Ga2S2Te [I41md] by DFT (r2SCAN) => Hill-averaged shear modulus G_H 22.82 GPa, Hill Young's modulus E_H 54.67 GPa, c11 66.54 GPa, c12 12.09 GPa, c13 14.85 GPa, c33 55.39 GPa
AuCd₂GaTe₄ [I4̄2m, no. 121] by DFT-PBEsol => Hill-averaged shear modulus G_H 16.59 GPa, Hill Young's modulus E_H 44.55 GPa, c11 61.02 GPa, c12 40.71 GPa, c13 40.32 GPa, c33 60.84 GPa
NaAlGe [F4̄3m, no. 216] by DFT-PBEsol => Hill-averaged shear modulus G_H 33.90 GPa, Hill Young's modulus E_H 82.37 GPa, c11 105.5 GPa, c12 19.46 GPa, c44 28.91 GPa
In₃Ga₂AlAs₆ [C222, no. 21] by PET-OMAD-S (machine-learned potential) => Hill-averaged shear modulus G_H 29.07 GPa, Hill Young's modulus E_H 74.82 GPa, polycrystalline Poisson's ratio ν (Hill average) 0.287, Vickers hardness H_V from an empirical formula 4.389 GPa, polycrystalline longitudinal sound velocity 4.315 km/s, polycrystalline transverse sound velocity 2.358 km/s
YTaGa [P4/nmm, no. 129] by SevenNet-l3i5 (machine-learned potential) => Hill-averaged shear modulus G_H 18.42 GPa, Hill Young's modulus E_H 51.75 GPa, c11 113.6 GPa, c12 96.67 GPa, c13 61.72 GPa, c33 144.9 GPa
Ti₃CuZn₂ [P4/mmm, no. 123] by MACE-MPA-0 (machine-learned potential) => Hill-averaged shear modulus G_H 42.50 GPa, Hill Young's modulus E_H 113.6 GPa, c11 148.2 GPa, c12 93.47 GPa, c13 106.8 GPa, c33 134.8 GPa
RbK2TlBr4 [P2/m] by DFT-PBEsol => Hill-averaged shear modulus G_H 7.59 GPa, Hill Young's modulus E_H 19.71 GPa, polycrystalline Poisson's ratio ν (Hill average) 0.298, polycrystalline longitudinal sound velocity 2.591 km/s, polycrystalline transverse sound velocity 1.391 km/s
CsCl-type cesium iodide [Pm3̄m, no. 221], under 2 GPa pressure by PET-OMAD-S (machine-learned potential) => Hill-averaged shear modulus G_H 11.34 GPa, Hill Young's modulus E_H 29.02 GPa, c11 33.53 GPa, c12 16.24 GPa, c44 13.59 GPa, polycrystalline Poisson's ratio ν (Hill average) 0.280 [lab value: CsI (CsCl type, Pm-3m) at ambient pressure: shear modulus = 7.3 GPa, C11 = 24.46 GPa (single crystal, 298 K), Poisson's ratio = 0.26; CsI (Pm-3m) at ambient pressure: Young's modulus = 18 GPa, C12 = 6.6 GPa (293 K), C44 = 6.283 GPa (300 K)]
CsRb4F5 [C2/m] by PET-MAD-S 1.6+D3(BJ) (machine-learned potential) => Hill-averaged shear modulus G_H 11.83 GPa, Hill Young's modulus E_H 31.45 GPa, polycrystalline Poisson's ratio ν (Hill average) 0.329, polycrystalline longitudinal sound velocity 3.344 km/s, polycrystalline transverse sound velocity 1.689 km/s, elastic-constant Debye temperature T_D 198.8 K
HfNbCu [P4/nmm, no. 129] by PET-MAD-S 1.6 (machine-learned potential) => Hill-averaged shear modulus G_H 45.95 GPa, Hill Young's modulus E_H 122.8 GPa, c11 161.3 GPa, c12 105.2 GPa, c13 99.57 GPa, c33 201.3 GPa
hexagonal diamond (carbon) by PET-OMAD-S (machine-learned potential) => Hill-averaged shear modulus G_H 491.3 GPa, Hill Young's modulus E_H 1067 GPa, c11 1122 GPa, c12 133.4 GPa, c13 18.92 GPa, c33 1277 GPa [lab value: C (diamond, Fd-3m): shear modulus = 511.1 GPa (single crystal, unrelaxed, resolved on {111}<110> slip system, from measured elastic constants), Young's modulus = 1200 GPa (natural diamond)]
SrLa₂SnO₆ [R3̄, no. 148] by SevenNet-l3i5 (machine-learned potential) => Hill-averaged shear modulus G_H 46.81 GPa, Hill Young's modulus E_H 119.6 GPa, c11 184.2 GPa, c12 78.39 GPa, c13 40.07 GPa, c33 138.8 GPa
Sc3GaN4 [Pmmm] by DFT-PBEsol => Hill-averaged shear modulus G_H 142.2 GPa, Hill Young's modulus E_H 349.0 GPa, polycrystalline Poisson's ratio ν (Hill average) 0.227, polycrystalline longitudinal sound velocity 8.953 km/s, polycrystalline transverse sound velocity 5.319 km/s
NbAuAl₂ [P4/mmm, no. 123] by MACE-MPA-0 (machine-learned potential) => Hill-averaged shear modulus G_H 29.21 GPa, Hill Young's modulus E_H 82.48 GPa, c11 222.7 GPa, c12 122.6 GPa, c13 125.3 GPa, c33 209.4 GPa
Ba₂Ru₂RhAuB₄ [C222, no. 21] by PET-OMat-S (machine-learned potential) => Hill-averaged shear modulus G_H 46.48 GPa, Hill Young's modulus E_H 117.8 GPa, polycrystalline Poisson's ratio ν (Hill average) 0.268, polycrystalline longitudinal sound velocity 4.431 km/s, polycrystalline transverse sound velocity 2.497 km/s, elastic-constant Debye temperature T_D 314.0 K
Ti₂CoIr₂CuGa₂ [P4̄m2, no. 115] by MACE-MPA-0 (machine-learned potential) => Hill-averaged shear modulus G_H 40.21 GPa, Hill Young's modulus E_H 112.9 GPa, c11 296.8 GPa, c12 106.9 GPa, c13 188.5 GPa, c33 210.5 GPa